First-principles data

| Crystal | Symmetry | Case | Method | Remark | Result |
|---|---|---|---|---|---|
| monoclinic HfO2 | P21/c | C on O's site next to Lu on Hf's site, charge 0, spin 1/2, on the O site with 3 Hf at a mean 2.08 Å, about C1 symmetry, nucleus: O with 1 C at 1.47 Å and 3 Hf at 2.21 to 2.22 Å, 1.47 Å from the atom with the most spin | DFT-HSE06 | - | isotropic hyperfine parameter a for ¹⁷O -9.64 MHz; ¹⁷O anisotropic HFCC A_aniso (A∥ = A_iso + 2A_aniso) -11.1 MHz; eQV_zz/h at the ¹⁷O nucleus -7.39 MHz; quadrupole asymmetry parameter 0.40; N↑ − N↓ in the atom's Voronoi cell 0.067 electrons; PAW-sphere s spin population of the atom 0.001 electrons |
| (η⁵-C5H5)Co(CO)2 on bare Cu(100) | - | coverage 0.99 per nm², intact | vdW-DF2 | the same calculation in r2SCAN+rVV10 missed its lab check; partly dissociated, with a bond stretched by over 18% | adsorption energy, negative when adsorption is favourable -0.60 eV |
| NiSi | Pnma, no. 62 | randomly placed V atoms on Ni sites, 12.0 per 100 lattice sites, or 24% of the Ni sites, begun with parallel moments, atoms at rest, averaged over directions, two spin channels in parallel | r2SCAN + Kubo-Greenwood on PBEsol geometries | spin mixing could raise it; some moments ended antiparallel, which may not be the lowest order; a cell changed shape, which a film might not allow; this functional tends to overestimate metals' moments | ρ_res 221 μΩ-cm; residual electrical resistivity normalized by defect concentration 18 μΩ cm per % of sites |
| S-doped (101̄3)[12̄10] symmetric tilt GB in hcp Ru | - | one solute atom per 0.67 nm² | DFT-PBEsol | only its sign in r2SCAN was checked against measurements | change in ideal work of separation per segregant atom, Rice-Wang thermodynamic model, segregant at its most favourable site on either fracture surface (negative if embrittling) -3.44 eV |
| reactant complex (RC) of the oxidative addition RhCl₃(g) + N₂H₄(g) → Rh(NH₂)₂Cl₃(g) | - | singlet | ωB97X-D3(BJ) | a ground state's spin is unsure | entropy relative to the separated reactants at 298 K and 1 bar -167.4 J/(mol K) |
| low quartz (SiO₂) | - | defect pair of Al at the Si position and N at the O position (Al_Si–N_O), in its lowest form at each charge | DFT-HSE06 | the supercell may bias an open shell's anisotropy; depends on the cell's size; not checked against measurements | linear strain dependence of the formation energy under in-plane biaxial tension on (001), defect charge +1, Fermi level pinned at the valence band edge -26 meV/%; dE_f/dε for uniaxial stress ∥ [100] (ε > 0 in tension, q = +1, EF = E_VBM, min. over orientations) -100 meV/%; formation energy change per unit tensile strain under [100] uniaxial stress, highest value over orientations, q = +1, EF at the valence band maximum 80 meV/% |
| gas-phase protolysis Rh(EtCp)(chd) + HCl → Rh(chd)Cl + EtCpH | - | EtCpH: 1-ethylcyclopentadiene, chd: 1,3-cyclohexadiene | ωB97X-D3(BJ) | - | ΔS_rxn at 298 K and 1 bar 55.3 J/(mol K); zero-point energy correction to the reaction enthalpy 8.0 kJ mol⁻¹ |
| gallium zinc oxide (amorphous, 5 Ga per 1 Zn) | - | O atom (neighbours Ga at 1.82 Å (which has 4 O), Ga at 1.91 Å (5 O), Ga at 2.01 Å (6 O)), defect-free, quenched sample 7, 1 eV broadening, energy scale calibrated to ZnO's measured peak | r2SCAN with half a core hole | not checked against measurements; a learned potential made the glass | absolute height of the 1st of 3 peaks in the oxygen K-edge absorption spectrum 1.00 Mb; cross section at the 2nd of 3 maxima in the O K-edge NEXAFS 1.10 Mb; oxygen K-edge X-ray absorption cross section at peak 3 of 3 1.14 Mb |
| single TiOF₂ sheet adopting the NbOI₂ crystal structure | - | relaxed from a polar start | DFT (LDA) | the same calculation in r2SCAN+rVV10 missed its lab check; the polar form is unstable; another form is lower than the polar one | metal off-center displacement along the metal–oxygen chain axis 0.154 Å |
| shorted MIM capacitor with a wurtzite Al₀.₆₇Sc₀.₃₃N(0001) dielectric and Pt(111) electrodes | - | 8 cation planes thick, ordered alloy with zigzag chains of the rarer cation, fcc Pt strained to fit the film, abrupt single-domain model, with Ru in place of the metal of the electrode's first plane at its top interface, at the bottom electrode | r2SCAN+rVV10 | this method missed its lab check; an electrode reconstructed; includes any change in the interface's bonding | change in the interfacial barrier EC − EF on ferroelectric switching (P away from minus toward the electrode) -0.42 eV; effective charge-screening length l_eff -0.017 Å |
| solid Ni(C11H17O2)2 (C11H17O2 has SMILES C=CCCCCC(C(C)=O)=C(C)[O-]) | - | molecular crystal, space group P2/c, 2 formula units per primitive cell | rev-vdW-DF2 | - | density 1.310 g cm⁻³; unique-axis lattice constant 4.796 Å |
| single aluminum atom supported on bare α-Al₂O₃(0001) | - | - | r2SCAN+rVV10 | this method missed its lab check on metal adatoms | adatom adsorption energy E_ads (gas-phase atom as zero, negative if bound) -2.888 eV |
| HfZrO4 | Pc | Si on Hf's site next to a vacancy of O, polar orthorhombic phase, Hf and Zr in alternate (001) planes, charge +1, spin 1/2, on the O site with 2 Hf and 2 Zr at a mean 2.19 Å, about C1 symmetry, nucleus: Hf with 7 O at 2.07 to 2.26 Å, 3.77 Å from the atom with the most spin | PBEsol on HSE06 geometries | this charge is never the stable one | N↑ − N↓ in the atom's Voronoi cell 0.005 electrons |
| MnCl2(10-14) | - | reaction Mn* + 2 Cl* + HNMe2(g) → Mn vacancy + MnCl(NMe2)(g) + HCl(g) at a top Mn atom (originally bonded to 5 Cl), 1.58 nm² cell | ωB97M-V//r2SCAN+rVV10 | r2SCAN+rVV10 missed its lab check on which materials etch | energy of the overall reaction per atom removed 4.50 eV |
| Ir(Me-amd)(CO)₂* → Ir(CH₃NC(CH₃)NCH₂)(CO)₂* + H* over Ir(111) at 7.4 preadsorbed O per nm² | - | 1.61 nm² cell, Me-amd: N,N'-dimethylacetamidinate | harmonic transition-state theory on rev-vdW-DF2 | this method missed its lab check on clean surfaces' barriers; may be too fast, as any rise to the separated fragments isn't counted | log10(kf/s⁻¹) at 200 °C 9.2; log10(kf/s⁻¹) at 300 °C 10.2; log10(kf/s⁻¹) at 400 °C 10.9; log10 of the probability of reaction per impinging gas molecule at 300 °C, provided the layer does not block it 0.0 |
| tBuNH2 adsorbed on bare monoclinic ZrO2(-111) | - | coverage 0.75 per nm², intact | RPBE-D3//r2SCAN+rVV10 | - | adsorption energy, negative when adsorption is favourable -1.46 eV |
| N on O's site near the interface of amorphous Al2O3 on β-Ga2O3(-201) | - | 3.3 Å into the β-Ga2O3 from interface 1 | DFT-r2SCAN | one site in one model; the same calculation in HSE06 missed its lab check | (+2/0) CTL referenced to the VBM of β-Ga₂O₃ 0.74 eV; (0/-1) CTL referenced to the VBM of β-Ga₂O₃ 1.95 eV |
| LaCl3(10-10) | - | reaction La(dmae)2* + Cl* + Hdmae(g) → La(dmae)3* + HCl(g) (dmae = 2-dimethylaminoethoxide) at a top La atom (originally bonded to 8 Cl), 1.96 nm² cell | HSE06-D3(BJ)//r2SCAN+rVV10 | not checked against measurements | ligand-uptake reaction energy 0.57 eV |
| upward diffusion of subsurface oxygen at the Si/Ti-terminated (210) facet of TiSi | - | axes b < c < a, the most weakly bound atom of an adsorbed layer of 10.3 O atoms/nm² (10 per cell), with the others left on the surface, from its most stable site up to 2.15 Å deep to that on the surface | r2SCAN+rVV10 on rescaled rev-vdW-DF2 geometries | not checked against measurements | overall ΔE‡ (no ZPE correction) 1.13 eV |
| Ga-doped MgZnO₂ (Pmc2₁) with 3.12% of the Mg sites replaced by Ga (6.6×10²⁰ cm⁻³) | - | ordered alloy, periodic array of neutral dopants, at the undoped r2SCAN lattice | DFT-r2SCAN | not checked against measurements | shift of the Fermi level relative to the conduction band edge due to spin-orbit coupling (rigid-band undoped host, same electron count) 0.000 eV |
| the aqueous cleavage of the Si-N bond of Si(OSiH3)2(NH2)-NHSiH3 (a cluster model of silicon oxynitride) by HO2⁻ (keeping its O-O bond) | - | 3 further explicit waters, etchant at 1 mol/L, associative path | ωB97M-V/SMD//B3LYP-D4 | this method missed its lab check | free energy of the pre-reaction complex with respect to the isolated reactants at 25 °C 18.9 kJ mol⁻¹; free energy of intermediate 1 (adduct) at 25 °C with respect to the separated reactants 0.4 kJ mol⁻¹; ΔG‡(TS2, H transfer) measured from the separated reactants at 25 °C 29.5 kJ mol⁻¹; relative Gibbs energy of the adduct INT2 (25 °C, separated reactants as zero) 28.6 kJ mol⁻¹; ΔG‡ for Si-N bond cleavage via TS3 measured from the separated reactants at 25 °C 37.8 kJ mol⁻¹; free energy of the product complex with respect to the isolated reactants at 25 °C -19.2 kJ mol⁻¹ |
| decomposition of TiCl₄* to TiCl₃* + Cl* over aluminum-terminated Al₃Ti(110) with preadsorbed titanium (17.9 atoms/nm²) | - | 1.4 nm² cell | RPBE//rev-vdW-DF2 | the surface itself rearranges; the program warned about an electronic state; it may split as it lands | reaction barrier measured from the adsorbed reactant 0.01 eV |
| Si–N bond cleavage in Si(NH₂)F₂-NHSiH₃ (a silicon nitride cluster model) by OH⁻ with N(CH₃)₄⁺ in aqueous solution | - | 3 further explicit waters, etchant at 1 mol/L, its parts already together, associative path | r2SCAN-D4/SMD//B3LYP-D4 | this method missed its lab check; the vibrations don't confirm a saddle | Gibbs free energy difference ΔG at 25 °C of transition state 1 (Si-O formation accompanied by H transfer) with respect to the sum of the isolated reactants 36.0 kJ mol⁻¹ |
| wurtzite AlN | P6₃mc, no. 186 | defect pair of Ti at the Al position and Y at the Al position (Ti_Al–Y_Al), charge 0, spin 1/2, about Cs symmetry, nucleus: Al with 4 N at 1.84 to 1.91 Å, 3.22 Å from the atom with the most spin, mean of 2 alike | DFT-HSE06 | - | quadrupole coupling constant CQ(²⁷Al) 3.61 MHz; quadrupole asymmetry parameter 0.49; N↑ − N↓ in the atom's Voronoi cell 0.004 electrons; p-orbital spin population in the atom's PAW sphere 0.001 electrons; integrated d spin density inside the atomic PAW sphere 0.001 electrons |